We ran r2SCAN+rVV10 on HfO$_{2}$ in the monoclinic P21/c phase (in-plane cell vectors of the polar phase's (011) plane scaled by +1% biaxial strain, own orientation of lowest energy) and found that its average dynamical charge of Hf, Born (transverse) is 5.16 e and its average dynamical charge of O, Born (transverse) is -2.58 e.